First-principles data

| compound | space group | system | method | remark | result |
|---|---|---|---|---|---|
| HZO | Pc, no. 7 | Si_Hf–Hᵢ center, polar orthorhombic phase, Hf and Zr in alternate (001) planes, charge -1, C1 symmetry, local vibrational mode: the highest of 6, mainly a stretch of Si-H | DFT-r2SCAN | - | harmonic vibrational wavenumber 2725 cm-1; harmonic frequency with the defect's H replaced by D 1959 cm-1; harmonic vibrational frequency with silicon-30 substituted for the defect's silicon-28 atom 2722 cm-1 |
| monoclinic hafnium oxide | - | C_O–Lu_Hf center, charge +3, at a 3-fold site of O, C1 symmetry, local vibrational mode: the 3rd highest of 3, mostly of atoms other than the defect's C | DFT-r2SCAN | its lab check passed, but had no case like this; the structure may be metastable in r2SCAN; may lie within the host's longitudinal optical band | harmonic vibrational wavenumber 846 cm-1; harmonic frequency with ¹³C substituted for ¹²C at the defect C atom 843 cm-1 |
| gaseous Ta(NH2)⁺ | - | quartet, cation of: amidotantalum | ωB97X-D3(BJ) | a ground state's spin is unsure | harmonic frequency ω_1 (of 6 modes, lowest first) 538 cm-1; harmonic frequency ω_2 (of 6 modes, lowest first) 636 cm-1; harmonic frequency ω_3 (of 6 modes, lowest first) 756 cm-1; harmonic frequency ω_4 (of 6 modes, lowest first) 1534 cm-1; harmonic frequency ω_5 (of 6 modes, lowest first) 3498 cm-1; harmonic frequency ω_6 (of 6 modes, lowest first) 3563 cm-1 |
| cubic boron nitride | - | Hᵢ defect, charge +1, Cs symmetry, local vibrational mode: the highest of 2, mainly a stretch of N-H | HSE06 at r²SCAN's lattice | rough, as the stretch pulls hard on its neighbours | harmonic vibrational wavenumber 3542 cm-1 |
| diamond cubic Si | Fd-3m | C on Si's site next to a vacancy of Si, charge -2, C1 but nearly Cs symmetry, local vibrational mode: the 2nd highest of 2 | DFT-r2SCAN | the ground state's spin is unsure | harmonic vibrational wavenumber 778 cm-1; harmonic frequency calculated in the 64-atom host supercell with one k-point 746 cm-1; harmonic frequency with ¹³C substituted for ¹²C at the defect C atom 754 cm-1; ω_harm (²⁸Si → ³⁰Si at one Si 1.87 Å from defect C) 775 cm-1 |
| β-Si3N4(0001) with 6.0 NH2 and 6.0 NH per nm² | - | band of the symmetric N-H stretch of weakly hydrogen-bonded NH2 bonded to Si (3 modes per cell) at the reacting site after the step N-H* + SiMe3(NMe2) → N-SiMe2(NMe2)* + CH4, 1.5 nm² cell | r²SCAN+rVV10 | such values missed their lab check in r2SCAN+rVV10; the product may have lower forms | intensity-weighted mean harmonic frequency 3486 cm-1; harmonic band position after H → D exchange 2521 cm-1 |
| α-cristobalite SiO2(101) with 4.9 single silanols per nm² | - | band of the O-H stretch of weakly hydrogen-bonded OH bonded to Si (the higher in wavenumber of 2 such; 2 modes per cell) at the reacting site after the step O-H* + HfCl4 → O-HfCl3* + HCl, 1.6 nm² cell | DFT-PBEsol | such values missed their lab check in r2SCAN+rVV10; the product may have lower forms | intensity-weighted mean harmonic frequency 3598 cm-1 |
| otherwise H-covered Ge(001)-2×1, with its top layer of Si | - | band of the Si-H stretch of SiH bonded to Cl and two Ge (one mode per cell) at the reacting site before the step Cl* + H* → HCl(g) (with both atoms from the first of two neighbouring top atoms that aren't dimerised (SiH-Cl and SiH-H); each site atom also has an outer H), slab model with a cell area of 2.6 nm² | rev-vdW-DF2 | - | ω_harm 2067 cm-1 |
| InGaZnO4 | P2/m | interstitial N, Ga and Zn ordered in rows, charge +3, C1 symmetry, local vibrational mode: the 3rd highest of 3 found about its light atoms | PBEsol at r²SCAN's lattice | its lab check passed, but had no case like this; further local modes may be missing | harmonic vibrational wavenumber 859 cm-1 |
| bixbyite yttrium oxide | - | Ge_Y–N_O center, charge 0, C1 symmetry, local vibrational mode: the only one found about its light atoms, mainly a stretch of Ge-N | DFT-r2SCAN | its lab check passed, but had no case like this; the defect has a further local mode, which wasn't calculated | harmonic vibrational wavenumber 708 cm-1; harmonic wavenumber after ¹⁴N → ¹⁵N isotopic substitution at the defect N atom 689 cm-1 |
| α-alumina | - | C_Al–Si_Al center, charge +2, C3 symmetry, local vibrational mode: the highest of 2, 2-fold degenerate | RPBE at r²SCAN's lattice | its lab check passed, but had no case like this | harmonic frequency calculated in the 80-atom host supercell with one k-point 1370 cm-1 |
| clean Si0.5Ge0.5(001)-2×1 | - | gain peak (mostly the Si-H stretch of SiH3 bonded to Si) in the infrared difference spectrum (after less before, reacting groups only, field normal to the surface, 20 cm-1 line width) of the step SiH4(g) → SiH3* + H* (at the two atoms of one dimer (bare Si and bare Si)), slab model with a cell area of 2.5 nm² | r²SCAN+rVV10 | the product may have lower forms | ω_harm 2204 cm-1 |
| clean AlAs(110) | - | gain peak (mostly the antisymmetric C-H stretch of CH3 bonded to C; the highest in wavenumber of 3 such) in the infrared difference spectrum (after less before, reacting groups only, field normal to the surface, 20 cm-1 line width) of the step AsH2C(CH3)3(g) → AsHC(CH3)3* + H* (at two bonded surface atoms (bare Al and bare As)), slab model with a cell area of 1.4 nm² | r²SCAN+rVV10 | the product may have lower forms | ω_harm 3081 cm-1 |
| gaseous HCO⁻ | - | singlet, anion of: formyl radical | ωB97X-D3(BJ) | - | harmonic frequency ω_1 (of 3 modes, lowest first) 1311 cm-1; harmonic frequency ω_2 (of 3 modes, lowest first) 1436 cm-1; harmonic frequency ω_3 (of 3 modes, lowest first) 1845 cm-1 |
| wurtzite gallium nitride | - | Fe_Ga–Si_Ga center, charge +1, C1 symmetry, local vibrational mode: the 5th highest of 7, in a phonon gap | DFT-r2SCAN | its lab check passed, but had no case like this | harmonic vibrational wavenumber 398 cm-1; harmonic vibrational frequency with silicon-30 substituted for the defect's silicon-28 atom 392 cm-1 |
| (NH₂ + H)/AlN(10-10) at full coverage (one NH₂ atop each surface Al, one H atop each surface N) | - | gain peak (mostly the rock of CH3 bonded to N) in the infrared difference spectrum (after less before, reacting groups only, field normal to the surface, 20 cm-1 line width) of the step N-H* + Hf(NEtMe)4 → N-Hf(NEtMe)3* + HNEtMe, slab model with a cell area of 0.9 nm² | r²SCAN+rVV10 | noisy force constants; the product may have lower forms | ω_harm 1239 cm-1 |